Computed values

YScRh2 [Fm-3m] was studied in DFT (r2SCAN), where its interband contribution to ε_2 at 3 eV equals 6.6 and its interband contribution to ε_2 at 5 eV equals 11. Within DFT (r2SCAN), Ni₄SnY [Cmmm] is found to have an electronic density of states at the Fermi level N(E_F) of 0.79 per eV per atom. Within DFT (r2SCAN), GdReH9 [P63/mmc] is found to have an average Bader volume of Gd of 16.8 Å3, an average Bader volume of Re of 13.4 Å3 and an average Bader volume of H of 6.2 Å3. β-ReCl4 [P2/c] was studied in r2SCAN+rVV10, where its m*_h,b equals 8.2 m_e, its hole effective mass along the c axis equals 9.1 m_e and its effective mass of holes normal to the (100) plane equals 33 m_e. LuMn6Sn6 [P6/mmm] was studied in DFT (r2SCAN), where its net magnetic moment μ equals 0.00 μ_B/atom. Within DFT (r2SCAN), Ge₃La₂Zn₅ [Ibam] is found to have a calculated band-gap energy of 0.00 eV. C₁₆H₁₂N₂S₄ [P1̄] was studied in r2SCAN+rVV10, where its E(VB) − E(VB−1) equals 0.08 eV. Within DFT (r2SCAN), MgSc₂Sn₃ [C2/c] (remark: metallic, and in good metals electrons carry most of the heat) is found to have a bulk-to-shear modulus ratio of 2.15, a longitudinal wave speed c_L of 4.35 km/s, a transverse acoustic velocity of 2.33 km/s, a Debye-averaged speed of sound of 2.61 km/s, a Debye temperature T_D of 273 K and a theoretical minimum κ_L of 0.62 W m⁻¹ K⁻¹.